First-principles data

At the HSE06 level, ZnCN2 [I-42d, tetragonal] shows a calculated direct band gap of 5.34 eV.